Relaxed structures from a DFT study of these cases:
- a 2-atom In cluster on bare TiC(100)
- a single In adatom on bare TiC(100)
- a 3-atom In cluster on bare TiC(100)
- a 4-atom In cluster on bare TiC(100)
- a 5-atom In cluster on bare TiC(100)
- a 6-atom In cluster on bare TiC(100)

They can include metastable forms and reference structures, such as a clean host or a free molecule. Learned potentials proposed many of the starting structures, and made any amorphous part.

A slab (C52In4Ti52, net moment 0.4 μB), relaxed in r2SCAN+rVV10 with the first 52 atoms held:
108
Lattice="11.0156 0 0 0 11.0156 0 0 0 25" pbc="T T F"
C 0 0 2
Ti 2.118 0.424 2
C 4.237 0.847 2
Ti 6.355 1.271 2
C 8.474 1.695 2
Ti 10.592 2.118 2
C 1.695 2.542 2
Ti 3.813 2.966 2
C 5.932 3.389 2
Ti 8.05 3.813 2
C 10.168 4.237 2
Ti 1.271 4.66 2
C 3.389 5.084 2
Ti 5.508 5.508 2
C 7.626 5.932 2
Ti 9.745 6.355 2
C 0.847 6.779 2
Ti 2.966 7.202 2
C 5.084 7.626 2
Ti 7.202 8.05 2
C 9.321 8.474 2
Ti 0.424 8.897 2
C 2.542 9.321 2
Ti 4.66 9.745 2
C 6.779 10.168 2
Ti 8.897 10.592 2
Ti 0 0 4.16
C 2.118 0.424 4.16
Ti 4.237 0.847 4.16
C 6.355 1.271 4.16
Ti 8.474 1.695 4.16
C 10.592 2.118 4.16
Ti 1.695 2.542 4.16
C 3.813 2.966 4.16
Ti 5.932 3.389 4.16
C 8.05 3.813 4.16
Ti 10.168 4.237 4.16
C 1.271 4.66 4.16
Ti 3.389 5.084 4.16
C 5.508 5.508 4.16
Ti 7.626 5.932 4.16
C 9.745 6.355 4.16
Ti 0.847 6.779 4.16
C 2.966 7.202 4.16
Ti 5.084 7.626 4.16
C 7.202 8.05 4.16
Ti 9.321 8.474 4.16
C 0.424 8.897 4.16
Ti 2.542 9.321 4.16
C 4.66 9.745 4.16
Ti 6.779 10.168 4.16
C 8.897 10.592 4.16
C -0.001 0.003 6.331
Ti 2.118 0.427 6.295
C 4.233 0.85 6.314
Ti 6.351 1.274 6.294
C 8.473 1.689 6.328
Ti 10.591 2.117 6.298
C 1.694 2.543 6.318
Ti 3.814 2.967 6.292
C 5.93 3.39 6.315
Ti 8.048 3.813 6.296
C 10.167 4.237 6.329
Ti 1.275 4.657 6.296
C 3.392 5.083 6.318
Ti 5.508 5.507 6.296
C 7.626 5.93 6.328
Ti 9.747 6.348 6.299
C 0.853 6.776 6.329
Ti 2.969 7.2 6.295
C 5.089 7.629 6.325
Ti 7.197 8.052 6.293
C 9.32 8.473 6.326
Ti 0.431 8.898 6.304
C 2.542 9.322 6.323
Ti 4.657 9.745 6.293
C 6.78 10.169 6.32
Ti 8.891 10.595 6.296
Ti 0.006 0.026 8.405
Ti 4.23 0.859 8.39
Ti 8.46 1.706 8.404
Ti 1.701 2.545 8.396
Ti 5.926 3.386 8.395
Ti 10.171 4.21 8.405
Ti 3.4 5.076 8.395
Ti 7.6 5.918 8.401
Ti 0.89 6.752 8.405
Ti 5.08 7.627 8.403
Ti 9.315 8.473 8.358
Ti 2.568 9.329 8.401
Ti 6.736 10.191 8.4
C 2.125 0.439 8.497
C 6.338 1.284 8.486
C 10.592 2.122 8.497
C 3.814 2.969 8.496
C 8.039 3.799 8.5
C 1.286 4.651 8.495
C 5.508 5.507 8.496
C 9.746 6.334 8.517
C 2.984 7.197 8.497
C 7.198 8.057 8.547
C 0.441 8.902 8.5
C 4.649 9.754 8.485
C 8.893 10.598 8.559
In 9.651 6.492 10.766
In 0.41 8.913 10.76
In 8.165 9.729 10.829
In 9.764 8.302 13.165

A slab (C52In4Ti52, net moment 0.5 μB), relaxed in RPBE with the first 52 atoms held:
108
Lattice="11.0156 0 0 0 11.0156 0 0 0 25" pbc="T T F"
C 0 0 2
Ti 2.118 0.424 2
C 4.237 0.847 2
Ti 6.355 1.271 2
C 8.474 1.695 2
Ti 10.592 2.118 2
C 1.695 2.542 2
Ti 3.813 2.966 2
C 5.932 3.389 2
Ti 8.05 3.813 2
C 10.168 4.237 2
Ti 1.271 4.66 2
C 3.389 5.084 2
Ti 5.508 5.508 2
C 7.626 5.932 2
Ti 9.745 6.355 2
C 0.847 6.779 2
Ti 2.966 7.202 2
C 5.084 7.626 2
Ti 7.202 8.05 2
C 9.321 8.474 2
Ti 0.424 8.897 2
C 2.542 9.321 2
Ti 4.66 9.745 2
C 6.779 10.168 2
Ti 8.897 10.592 2
Ti 0 0 4.16
C 2.118 0.424 4.16
Ti 4.237 0.847 4.16
C 6.355 1.271 4.16
Ti 8.474 1.695 4.16
C 10.592 2.118 4.16
Ti 1.695 2.542 4.16
C 3.813 2.966 4.16
Ti 5.932 3.389 4.16
C 8.05 3.813 4.16
Ti 10.168 4.237 4.16
C 1.271 4.66 4.16
Ti 3.389 5.084 4.16
C 5.508 5.508 4.16
Ti 7.626 5.932 4.16
C 9.745 6.355 4.16
Ti 0.847 6.779 4.16
C 2.966 7.202 4.16
Ti 5.084 7.626 4.16
C 7.202 8.05 4.16
Ti 9.321 8.474 4.16
C 0.424 8.897 4.16
Ti 2.542 9.321 4.16
C 4.66 9.745 4.16
Ti 6.779 10.168 4.16
C 8.897 10.592 4.16
C 0 0 6.345
Ti 2.118 0.422 6.32
Ti 6.357 1.263 6.326
Ti 10.592 2.117 6.319
Ti 3.809 2.964 6.324
Ti 8.054 3.814 6.324
Ti 1.271 4.662 6.319
Ti 5.506 5.516 6.326
Ti 9.745 6.357 6.32
C 0.847 6.779 6.345
Ti 2.964 7.203 6.321
Ti 7.203 8.049 6.321
C 9.321 8.474 6.346
Ti 0.424 8.897 6.317
C 2.542 9.32 6.346
Ti 4.66 9.746 6.321
Ti 8.899 10.592 6.321
C 4.235 0.846 6.358
C 8.475 1.693 6.358
C 1.696 2.542 6.35
C 5.932 3.389 6.367
C 10.168 4.237 6.35
C 3.388 5.086 6.358
C 7.628 5.933 6.358
C 5.084 7.624 6.352
C 6.779 10.17 6.352
Ti 1.677 2.537 8.448
Ti 5.931 3.389 8.425
Ti 10.186 4.242 8.448
Ti 0.843 6.785 8.447
Ti 9.33 8.476 8.446
Ti 2.533 9.319 8.446
Ti 0.005 11.01 8.447
Ti 4.22 0.825 8.472
Ti 8.497 1.678 8.471
Ti 3.366 5.101 8.471
Ti 7.643 5.954 8.472
Ti 5.077 7.646 8.452
Ti 6.786 10.148 8.452
C 2.109 0.41 8.562
C 6.356 1.271 8.608
C 10.602 2.111 8.563
C 3.785 2.959 8.589
C 8.078 3.82 8.589
C 1.261 4.667 8.563
C 5.507 5.508 8.608
C 9.754 6.368 8.562
C 2.957 7.209 8.569
C 7.207 8.059 8.569
C 0.424 8.897 8.567
C 4.656 9.735 8.569
C 8.906 10.585 8.569
In 3.977 3.009 11.011
In 7.886 3.77 11.011
In 6.391 1.031 11.122
In 5.472 5.748 11.122

A slab (C52In4Ti52), relaxed in PBEsol with the first 52 atoms held:
108
Lattice="11.0156 0 0 0 11.0156 0 0 0 25" pbc="T T F"
C 0 0 2
Ti 2.118 0.424 2
C 4.237 0.847 2
Ti 6.355 1.271 2
C 8.474 1.695 2
Ti 10.592 2.118 2
C 1.695 2.542 2
Ti 3.813 2.966 2
C 5.932 3.389 2
Ti 8.05 3.813 2
C 10.168 4.237 2
Ti 1.271 4.66 2
C 3.389 5.084 2
Ti 5.508 5.508 2
C 7.626 5.932 2
Ti 9.745 6.355 2
C 0.847 6.779 2
Ti 2.966 7.202 2
C 5.084 7.626 2
Ti 7.202 8.05 2
C 9.321 8.474 2
Ti 0.424 8.897 2
C 2.542 9.321 2
Ti 4.66 9.745 2
C 6.779 10.168 2
Ti 8.897 10.592 2
Ti 0 0 4.16
C 2.118 0.424 4.16
Ti 4.237 0.847 4.16
C 6.355 1.271 4.16
Ti 8.474 1.695 4.16
C 10.592 2.118 4.16
Ti 1.695 2.542 4.16
C 3.813 2.966 4.16
Ti 5.932 3.389 4.16
C 8.05 3.813 4.16
Ti 10.168 4.237 4.16
C 1.271 4.66 4.16
Ti 3.389 5.084 4.16
C 5.508 5.508 4.16
Ti 7.626 5.932 4.16
C 9.745 6.355 4.16
Ti 0.847 6.779 4.16
C 2.966 7.202 4.16
Ti 5.084 7.626 4.16
C 7.202 8.05 4.16
Ti 9.321 8.474 4.16
C 0.424 8.897 4.16
Ti 2.542 9.321 4.16
C 4.66 9.745 4.16
Ti 6.779 10.168 4.16
C 8.897 10.592 4.16
C 0 0 6.293
Ti 2.117 0.421 6.273
C 4.233 0.844 6.303
Ti 6.358 1.258 6.276
C 8.477 1.692 6.303
Ti 10.592 2.117 6.273
C 1.694 2.542 6.297
Ti 3.806 2.963 6.273
C 5.932 3.389 6.294
Ti 8.057 3.815 6.273
C 10.169 4.237 6.297
Ti 1.27 4.662 6.273
C 3.386 5.087 6.303
Ti 5.505 5.521 6.276
C 7.63 5.935 6.303
Ti 9.746 6.358 6.273
C 0.847 6.779 6.293
Ti 2.964 7.204 6.274
C 5.084 7.625 6.301
Ti 7.203 8.05 6.274
C 9.322 8.474 6.294
Ti 0.424 8.897 6.271
C 2.542 9.32 6.294
Ti 4.659 9.744 6.274
C 6.779 10.169 6.301
Ti 8.899 10.59 6.274
Ti 5.931 3.389 8.296
Ti 4.219 0.824 8.372
Ti 8.498 1.678 8.373
Ti 1.677 2.537 8.354
Ti 10.186 4.242 8.354
Ti 3.365 5.101 8.373
Ti 7.644 5.954 8.372
Ti 0.843 6.785 8.352
Ti 5.077 7.647 8.362
Ti 9.33 8.476 8.352
Ti 2.533 9.319 8.352
Ti 6.785 10.148 8.362
Ti 0.004 11.009 8.352
C 2.108 0.41 8.458
C 6.354 1.278 8.478
C 10.602 2.111 8.46
C 3.78 2.958 8.462
C 8.083 3.821 8.463
C 1.26 4.668 8.46
C 5.509 5.501 8.478
C 9.755 6.369 8.458
C 2.956 7.209 8.463
C 7.208 8.059 8.464
C 0.424 8.897 8.46
C 4.655 9.735 8.464
C 8.907 10.586 8.463
In 4.125 3.036 10.751
In 7.739 3.743 10.751
In 6.384 1.071 10.853
In 5.479 5.708 10.853

A slab (C52In4Ti52), relaxed in RPBE with the first 52 atoms held:
108
Lattice="11.0156 0 0 0 11.0156 0 0 0 25" pbc="T T F"
C 0 0 2
Ti 2.118 0.424 2
C 4.237 0.847 2
Ti 6.355 1.271 2
C 8.474 1.695 2
Ti 10.592 2.118 2
C 1.695 2.542 2
Ti 3.813 2.966 2
C 5.932 3.389 2
Ti 8.05 3.813 2
C 10.168 4.237 2
Ti 1.271 4.66 2
C 3.389 5.084 2
Ti 5.508 5.508 2
C 7.626 5.932 2
Ti 9.745 6.355 2
C 0.847 6.779 2
Ti 2.966 7.202 2
C 5.084 7.626 2
Ti 7.202 8.05 2
C 9.321 8.474 2
Ti 0.424 8.897 2
C 2.542 9.321 2
Ti 4.66 9.745 2
C 6.779 10.168 2
Ti 8.897 10.592 2
Ti 0 0 4.16
C 2.118 0.424 4.16
Ti 4.237 0.847 4.16
C 6.355 1.271 4.16
Ti 8.474 1.695 4.16
C 10.592 2.118 4.16
Ti 1.695 2.542 4.16
C 3.813 2.966 4.16
Ti 5.932 3.389 4.16
C 8.05 3.813 4.16
Ti 10.168 4.237 4.16
C 1.271 4.66 4.16
Ti 3.389 5.084 4.16
C 5.508 5.508 4.16
Ti 7.626 5.932 4.16
C 9.745 6.355 4.16
Ti 0.847 6.779 4.16
C 2.966 7.202 4.16
Ti 5.084 7.626 4.16
C 7.202 8.05 4.16
Ti 9.321 8.474 4.16
C 0.424 8.897 4.16
Ti 2.542 9.321 4.16
C 4.66 9.745 4.16
Ti 6.779 10.168 4.16
C 8.897 10.592 4.16
Ti 2.118 0.426 6.32
C 4.234 0.849 6.343
Ti 6.352 1.274 6.319
Ti 10.591 2.117 6.323
C 1.694 2.543 6.346
Ti 3.814 2.966 6.316
C 5.931 3.39 6.343
Ti 8.048 3.813 6.321
Ti 1.274 4.657 6.321
C 3.392 5.084 6.345
Ti 5.507 5.507 6.321
Ti 9.746 6.35 6.327
Ti 2.969 7.201 6.32
Ti 7.199 8.052 6.32
Ti 0.428 8.898 6.331
Ti 4.659 9.746 6.318
C 6.78 10.169 6.349
Ti 8.892 10.594 6.322
C 11.014 0.002 6.362
C 8.473 1.69 6.355
C 10.167 4.238 6.357
C 7.626 5.93 6.358
C 0.852 6.777 6.36
C 5.089 7.628 6.352
C 9.32 8.473 6.363
C 2.541 9.322 6.353
Ti 4.232 0.858 8.443
Ti 1.701 2.544 8.447
Ti 5.926 3.388 8.446
Ti 3.399 5.077 8.446
Ti 9.314 8.475 8.433
Ti 0.003 0.025 8.461
Ti 8.461 1.704 8.454
Ti 10.171 4.211 8.458
Ti 7.601 5.919 8.455
Ti 0.887 6.753 8.458
Ti 5.079 7.628 8.454
Ti 2.567 9.329 8.454
Ti 6.745 10.19 8.454
C 2.125 0.439 8.571
C 6.339 1.284 8.559
C 10.592 2.122 8.568
C 3.814 2.969 8.569
C 8.039 3.8 8.573
C 1.287 4.65 8.567
C 5.507 5.506 8.567
C 9.745 6.337 8.597
C 2.984 7.197 8.568
C 7.194 8.055 8.622
C 0.44 8.9 8.585
C 4.65 9.754 8.558
C 8.89 10.599 8.631
In 9.677 6.396 10.921
In 0.441 8.949 10.908
In 8.036 9.679 11.027
In 9.924 8.183 13.439

A slab (C52In4Ti52), relaxed in PBEsol with the first 52 atoms held:
108
Lattice="11.0156 0 0 0 11.0156 0 0 0 25" pbc="T T F"
C 0 0 2
Ti 2.118 0.424 2
C 4.237 0.847 2
Ti 6.355 1.271 2
C 8.474 1.695 2
Ti 10.592 2.118 2
C 1.695 2.542 2
Ti 3.813 2.966 2
C 5.932 3.389 2
Ti 8.05 3.813 2
C 10.168 4.237 2
Ti 1.271 4.66 2
C 3.389 5.084 2
Ti 5.508 5.508 2
C 7.626 5.932 2
Ti 9.745 6.355 2
C 0.847 6.779 2
Ti 2.966 7.202 2
C 5.084 7.626 2
Ti 7.202 8.05 2
C 9.321 8.474 2
Ti 0.424 8.897 2
C 2.542 9.321 2
Ti 4.66 9.745 2
C 6.779 10.168 2
Ti 8.897 10.592 2
Ti 0 0 4.16
C 2.118 0.424 4.16
Ti 4.237 0.847 4.16
C 6.355 1.271 4.16
Ti 8.474 1.695 4.16
C 10.592 2.118 4.16
Ti 1.695 2.542 4.16
C 3.813 2.966 4.16
Ti 5.932 3.389 4.16
C 8.05 3.813 4.16
Ti 10.168 4.237 4.16
C 1.271 4.66 4.16
Ti 3.389 5.084 4.16
C 5.508 5.508 4.16
Ti 7.626 5.932 4.16
C 9.745 6.355 4.16
Ti 0.847 6.779 4.16
C 2.966 7.202 4.16
Ti 5.084 7.626 4.16
C 7.202 8.05 4.16
Ti 9.321 8.474 4.16
C 0.424 8.897 4.16
Ti 2.542 9.321 4.16
C 4.66 9.745 4.16
Ti 6.779 10.168 4.16
C 8.897 10.592 4.16
C 0 0.004 6.305
Ti 2.119 0.427 6.272
C 4.233 0.85 6.29
Ti 6.351 1.276 6.271
C 8.473 1.69 6.302
Ti 10.592 2.117 6.275
C 1.694 2.543 6.293
Ti 3.813 2.967 6.27
C 5.931 3.39 6.29
Ti 8.047 3.812 6.274
C 10.167 4.237 6.303
Ti 1.274 4.657 6.274
C 3.392 5.084 6.293
Ti 5.507 5.507 6.274
C 7.625 5.929 6.302
Ti 9.746 6.347 6.278
C 0.854 6.775 6.304
Ti 2.97 7.2 6.273
C 5.088 7.628 6.299
Ti 7.197 8.052 6.273
C 9.319 8.473 6.298
Ti 0.432 8.899 6.281
C 2.542 9.322 6.299
Ti 4.657 9.745 6.271
C 6.779 10.17 6.296
Ti 8.891 10.596 6.277
Ti 4.231 0.858 8.347
Ti 9.317 8.472 8.316
Ti 0.006 0.024 8.363
Ti 8.461 1.706 8.36
Ti 1.701 2.544 8.352
Ti 5.926 3.388 8.351
Ti 10.171 4.211 8.362
Ti 3.399 5.077 8.351
Ti 7.602 5.919 8.359
Ti 0.887 6.753 8.364
Ti 5.08 7.627 8.36
C 0.441 8.901 8.449
Ti 2.567 9.328 8.36
Ti 6.739 10.191 8.354
C 2.126 0.439 8.462
C 6.337 1.285 8.452
C 10.593 2.122 8.46
C 3.814 2.969 8.46
C 8.04 3.8 8.464
C 1.287 4.65 8.458
C 5.507 5.506 8.458
C 9.746 6.332 8.465
C 2.984 7.197 8.461
C 7.196 8.056 8.506
C 4.651 9.754 8.452
C 8.894 10.601 8.514
In 9.632 6.506 10.703
In 0.396 8.923 10.696
In 8.162 9.718 10.764
In 9.76 8.31 13.091

A slab (C52In5Ti52), relaxed in r2SCAN+rVV10 with the first 52 atoms held:
109
Lattice="11.0156 0 0 0 11.0156 0 0 0 25" pbc="T T F"
C 0 0 2
Ti 2.118 0.424 2
C 4.237 0.847 2
Ti 6.355 1.271 2
C 8.474 1.695 2
Ti 10.592 2.118 2
C 1.695 2.542 2
Ti 3.813 2.966 2
C 5.932 3.389 2
Ti 8.05 3.813 2
C 10.168 4.237 2
Ti 1.271 4.66 2
C 3.389 5.084 2
Ti 5.508 5.508 2
C 7.626 5.932 2
Ti 9.745 6.355 2
C 0.847 6.779 2
Ti 2.966 7.202 2
C 5.084 7.626 2
Ti 7.202 8.05 2
C 9.321 8.474 2
Ti 0.424 8.897 2
C 2.542 9.321 2
Ti 4.66 9.745 2
C 6.779 10.168 2
Ti 8.897 10.592 2
Ti 0 0 4.16
C 2.118 0.424 4.16
Ti 4.237 0.847 4.16
C 6.355 1.271 4.16
Ti 8.474 1.695 4.16
C 10.592 2.118 4.16
Ti 1.695 2.542 4.16
C 3.813 2.966 4.16
Ti 5.932 3.389 4.16
C 8.05 3.813 4.16
Ti 10.168 4.237 4.16
C 1.271 4.66 4.16
Ti 3.389 5.084 4.16
C 5.508 5.508 4.16
Ti 7.626 5.932 4.16
C 9.745 6.355 4.16
Ti 0.847 6.779 4.16
C 2.966 7.202 4.16
Ti 5.084 7.626 4.16
C 7.202 8.05 4.16
Ti 9.321 8.474 4.16
C 0.424 8.897 4.16
Ti 2.542 9.321 4.16
C 4.66 9.745 4.16
Ti 6.779 10.168 4.16
C 8.897 10.592 4.16
Ti 2.108 0.424 6.295
C 4.238 0.85 6.324
Ti 6.361 1.274 6.296
C 8.471 1.694 6.324
Ti 10.589 2.121 6.294
C 1.69 2.549 6.321
Ti 3.811 2.976 6.296
C 5.932 3.389 6.329
Ti 8.047 3.814 6.297
C 10.166 4.237 6.318
Ti 1.27 4.66 6.296
C 3.389 5.084 6.327
Ti 5.509 5.507 6.299
C 7.626 5.93 6.318
Ti 9.745 6.355 6.297
C 0.846 6.782 6.326
Ti 2.966 7.198 6.295
C 5.088 7.625 6.322
Ti 7.203 8.049 6.296
C 9.326 8.474 6.327
Ti 0.422 8.894 6.294
C 2.54 9.316 6.321
Ti 4.671 9.736 6.292
C 6.78 10.167 6.328
Ti 8.899 10.592 6.3
C -0.001 11.013 6.326
Ti 11.002 0.012 8.41
Ti 4.221 0.846 8.351
Ti 8.486 1.7 8.401
Ti 1.667 2.563 8.405
Ti 5.942 3.406 8.42
Ti 10.159 4.241 8.395
Ti 3.385 5.099 8.41
Ti 7.631 5.932 8.396
Ti 0.84 6.761 8.41
Ti 5.097 7.604 8.404
Ti 9.312 8.465 8.401
Ti 2.554 9.305 8.377
Ti 6.802 10.152 8.416
C 2.117 0.43 8.468
C 6.373 1.274 8.53
C 10.584 2.126 8.492
C 3.808 2.972 8.516
C 8.055 3.819 8.498
C 1.259 4.669 8.495
C 5.513 5.513 8.497
C 9.738 6.348 8.489
C 2.967 7.195 8.503
C 7.215 8.041 8.497
C 4.664 9.737 8.499
C 8.902 10.589 8.5
C 0.423 8.899 8.557
In 2.099 0.456 10.812
In 6.111 1.163 10.892
In 3.735 2.98 10.922
In 4.545 9.638 10.876
In 0.711 8.705 11.003

A slab (C52In5Ti52), relaxed in r2SCAN+rVV10 with the first 52 atoms held:
109
Lattice="11.0156 0 0 0 11.0156 0 0 0 25" pbc="T T F"
C 0 0 2
Ti 2.118 0.424 2
C 4.237 0.847 2
Ti 6.355 1.271 2
C 8.474 1.695 2
Ti 10.592 2.118 2
C 1.695 2.542 2
Ti 3.813 2.966 2
C 5.932 3.389 2
Ti 8.05 3.813 2
C 10.168 4.237 2
Ti 1.271 4.66 2
C 3.389 5.084 2
Ti 5.508 5.508 2
C 7.626 5.932 2
Ti 9.745 6.355 2
C 0.847 6.779 2
Ti 2.966 7.202 2
C 5.084 7.626 2
Ti 7.202 8.05 2
C 9.321 8.474 2
Ti 0.424 8.897 2
C 2.542 9.321 2
Ti 4.66 9.745 2
C 6.779 10.168 2
Ti 8.897 10.592 2
Ti 0 0 4.16
C 2.118 0.424 4.16
Ti 4.237 0.847 4.16
C 6.355 1.271 4.16
Ti 8.474 1.695 4.16
C 10.592 2.118 4.16
Ti 1.695 2.542 4.16
C 3.813 2.966 4.16
Ti 5.932 3.389 4.16
C 8.05 3.813 4.16
Ti 10.168 4.237 4.16
C 1.271 4.66 4.16
Ti 3.389 5.084 4.16
C 5.508 5.508 4.16
Ti 7.626 5.932 4.16
C 9.745 6.355 4.16
Ti 0.847 6.779 4.16
C 2.966 7.202 4.16
Ti 5.084 7.626 4.16
C 7.202 8.05 4.16
Ti 9.321 8.474 4.16
C 0.424 8.897 4.16
Ti 2.542 9.321 4.16
C 4.66 9.745 4.16
Ti 6.779 10.168 4.16
C 8.897 10.592 4.16
Ti 2.108 0.424 6.295
C 4.238 0.849 6.324
Ti 6.36 1.274 6.297
C 8.471 1.694 6.324
Ti 10.588 2.121 6.294
C 1.69 2.549 6.321
Ti 3.811 2.976 6.296
C 5.932 3.389 6.329
Ti 8.047 3.814 6.297
C 10.166 4.237 6.317
Ti 1.27 4.66 6.296
C 3.389 5.084 6.326
Ti 5.509 5.507 6.299
C 7.626 5.931 6.318
Ti 9.745 6.355 6.298
C 0.846 6.782 6.326
Ti 2.966 7.198 6.295
C 5.088 7.625 6.322
Ti 7.203 8.049 6.296
C 9.326 8.474 6.327
Ti 0.422 8.895 6.293
C 2.54 9.315 6.321
Ti 4.67 9.736 6.291
C 6.781 10.167 6.328
Ti 8.899 10.591 6.3
C 11.014 11.013 6.326
Ti 11.002 0.013 8.409
Ti 4.221 0.846 8.35
Ti 8.486 1.701 8.4
Ti 1.667 2.563 8.405
Ti 5.943 3.407 8.42
Ti 10.159 4.241 8.395
Ti 3.385 5.1 8.41
Ti 7.632 5.932 8.396
Ti 0.84 6.761 8.41
Ti 5.097 7.603 8.403
Ti 9.312 8.465 8.402
Ti 2.554 9.305 8.377
Ti 6.801 10.152 8.417
C 2.116 0.431 8.467
C 6.374 1.274 8.53
C 10.584 2.126 8.492
C 3.808 2.971 8.516
C 8.055 3.82 8.498
C 1.259 4.669 8.496
C 5.513 5.513 8.497
C 9.738 6.347 8.489
C 2.968 7.194 8.502
C 7.215 8.041 8.498
C 4.664 9.738 8.501
C 8.902 10.589 8.5
C 0.424 8.898 8.557
In 2.119 0.453 10.808
In 6.099 1.164 10.889
In 3.727 2.993 10.924
In 4.554 9.625 10.88
In 0.686 8.728 11.001

A slab (C52In5Ti52), relaxed in r2SCAN+rVV10 with the first 52 atoms held:
109
Lattice="11.0156 0 0 0 11.0156 0 0 0 25" pbc="T T F"
C 0 0 2
Ti 2.118 0.424 2
C 4.237 0.847 2
Ti 6.355 1.271 2
C 8.474 1.695 2
Ti 10.592 2.118 2
C 1.695 2.542 2
Ti 3.813 2.966 2
C 5.932 3.389 2
Ti 8.05 3.813 2
C 10.168 4.237 2
Ti 1.271 4.66 2
C 3.389 5.084 2
Ti 5.508 5.508 2
C 7.626 5.932 2
Ti 9.745 6.355 2
C 0.847 6.779 2
Ti 2.966 7.202 2
C 5.084 7.626 2
Ti 7.202 8.05 2
C 9.321 8.474 2
Ti 0.424 8.897 2
C 2.542 9.321 2
Ti 4.66 9.745 2
C 6.779 10.168 2
Ti 8.897 10.592 2
Ti 0 0 4.16
C 2.118 0.424 4.16
Ti 4.237 0.847 4.16
C 6.355 1.271 4.16
Ti 8.474 1.695 4.16
C 10.592 2.118 4.16
Ti 1.695 2.542 4.16
C 3.813 2.966 4.16
Ti 5.932 3.389 4.16
C 8.05 3.813 4.16
Ti 10.168 4.237 4.16
C 1.271 4.66 4.16
Ti 3.389 5.084 4.16
C 5.508 5.508 4.16
Ti 7.626 5.932 4.16
C 9.745 6.355 4.16
Ti 0.847 6.779 4.16
C 2.966 7.202 4.16
Ti 5.084 7.626 4.16
C 7.202 8.05 4.16
Ti 9.321 8.474 4.16
C 0.424 8.897 4.16
Ti 2.542 9.321 4.16
C 4.66 9.745 4.16
Ti 6.779 10.168 4.16
C 8.897 10.592 4.16
C 0 0.001 6.324
Ti 2.121 0.423 6.295
C 4.238 0.847 6.316
Ti 6.354 1.268 6.295
C 8.471 1.692 6.327
Ti 10.595 2.11 6.3
C 1.698 2.539 6.327
Ti 3.814 2.965 6.296
C 5.932 3.389 6.324
Ti 8.041 3.81 6.3
C 10.168 4.237 6.336
Ti 1.28 4.663 6.3
C 3.389 5.084 6.324
Ti 5.506 5.508 6.296
C 7.623 5.934 6.327
Ti 9.742 6.364 6.3
C 0.85 6.782 6.327
Ti 2.967 7.205 6.295
C 5.083 7.627 6.316
Ti 7.2 8.051 6.295
C 9.321 8.473 6.324
Ti 0.424 8.899 6.296
C 2.543 9.322 6.316
Ti 4.66 9.745 6.292
C 6.778 10.167 6.316
Ti 8.896 10.591 6.296
Ti 4.242 0.839 8.395
Ti 8.454 1.666 8.412
Ti 1.724 2.522 8.412
Ti 5.911 3.382 8.404
Ti 10.168 4.237 8.36
Ti 3.41 5.091 8.404
Ti 7.597 5.952 8.412
Ti 0.867 6.808 8.412
Ti 5.079 7.634 8.395
Ti 9.314 8.494 8.404
Ti 2.55 9.326 8.395
Ti 6.771 10.163 8.395
Ti 0.007 10.995 8.404
C 2.131 0.415 8.494
C 6.346 1.258 8.494
C 10.595 2.105 8.509
C 3.823 2.958 8.494
C 8.036 3.809 8.509
C 1.284 4.664 8.509
C 5.498 5.515 8.494
C 9.741 6.369 8.509
C 2.974 7.215 8.494
C 7.19 8.059 8.494
C 0.431 8.907 8.494
C 4.66 9.745 8.494
C 8.89 10.582 8.494
In 10.589 2.082 10.84
In 8.014 3.818 10.839
In 1.309 4.655 10.841
In 9.751 6.392 10.84
In 10.161 4.237 13.092
